H interstitial defect in the vicinity of the orthorhombic HfO2(100)/a-Al2O3 interface, on the a-Al2O3 side, 3.5 Å from interface 1, bonds: 1 O at charge +1, 2 Al at charge -1
functional: HISS
remark: one site in one model; its depth differs with its charge; the same calculation in HSE06 missed its lab check
disproportionation energy U_eff for 2 D^q → D^(q+1) + D^(q−1), q = 0: -3.43 eV

Si–C bond-breaking reaction between H2O and the organosilicate low-k model compound Si(OH)3-CH3 in the aqueous phase, 2 additional explicit water molecules, pure water, direct pathway without an adduct
functional: ωB97M-V/SMD//B3LYP-D4
remark: this method missed its lab check
gas-phase electronic energy term in the Gibbs free energy barrier ΔG‡ at 25 °C: 138.8 kJ/mol
continuum solvation contribution to the Gibbs energy of activation at 25 °C: 18.0 kJ/mol
ZPE contribution to ΔG‡ at 25 °C: 7.7 kJ/mol
thermal contribution to the activation enthalpy (excluding zero-point energy) at 25 °C: -8.7 kJ/mol
entropic contribution (−TΔS‡) to the Gibbs free energy of activation at 25 °C: 60.5 kJ/mol

C (Fd-3m), Sn on C's site next to interstitial C, in its lowest form at each charge
functional: HSE
remark: depends on the cell's size
change in defect formation energy at -1.5% volumetric strain under hydrostatic deformation, charge state +1, Fermi level at the VBM: 1161 meV
change in defect formation energy at +1.5% volumetric strain under hydrostatic deformation, charge state +1, Fermi level at the VBM: -1132 meV
change in defect formation energy at -2% biaxial strain in the (001) plane, most favorable orientation, charge state +1, Fermi level at the VBM: 2217 meV
change in defect formation energy at +2% biaxial strain in the (001) plane, most favorable orientation, charge state +1, Fermi level at the VBM: -2756 meV
E_form(ε = -1%) − E_form(ε = 0), uniaxial σ ∥ [110], q = +1, EF = EV, lowest-energy orientation: 536 meV
E_form(ε = +1%) − E_form(ε = 0), uniaxial σ ∥ [110], q = +1, EF = EV, lowest-energy orientation: -801 meV

substitutional Mg on the Ru site in amorphous Ru50Zr50, site average
functional: r²SCAN
remark: a learned potential made the glass
Bader charge on the Mg atom: 1.43 e
atomic volume of Mg from Bader analysis: 6.3 Å^3
magnetic moment of Mg: 0 Bohr magnetons
shortest Mg–X distance (X = any atom): 2.69 Å

hafnium diboride (P6/mmm), bound N–vacancy pair, with the vacancy on the Hf site,, N coordinated by 2 B
functional: r²SCAN
Bader charge on N: -1.93 e
V_Bader(N): 11.8 Å^3

bixbyite indium sesquioxide, Mo_{In}-V_{In}, charge +1, spin 1/2, on the In site with 6 O at a mean 2.18 Å and the In site with 6 O at a mean 2.19 Å, about C1 symmetry, nucleus: In with 6 O at 2.15 to 2.20 Å, 4.51 Å from the atom with the most spin
functional: PBEsol on HSE06 geometries
remark: this charge is never the stable one
quadrupolar coupling constant CQ of ¹¹⁵In: 139 MHz
Voronoi spin population of the atom: 0.001 electrons

wurtzite gallium mononitride (P63mc), Mg_{Ga}-F_{i}, charge -1, spin 1/2, about Cs symmetry, nucleus: Ga with 4 N at 1.95 to 1.96 Å, 1.95 Å from the atom with the most spin, mean of 2 alike
functional: HSE
nuclear quadrupole coupling constant (NQCC) of gallium-69: 18.6 MHz
asymmetry parameter η: 0.62
Voronoi spin population of the atom: -0.007 electrons
s-orbital spin population in the atom's PAW sphere: -0.004 electrons
local p-channel spin population (PAW-sphere projection): -0.010 electrons
atomic d spin population ρd (PAW sphere): 0.004 electrons

monoclinic zirconium oxide (P21/c), substitutional vanadium impurity at the zirconium site, charge 0, spin 1/2, about C1 symmetry, nucleus: O with 3 Zr at 2.14 to 2.34 Å and 1 V at 2.23 Å, 2.23 Å from the atom with the most spin
functional: PBEsol on HSE06 geometries
isotropic ¹⁷O hyperfine constant A_iso: 2.90 MHz
A_dip(¹⁷O) (A∥ = A_iso + 2A_dip): -2.03 MHz
¹⁷O NQCC: -1.52 MHz
Voronoi spin population of the atom: 0.006 electrons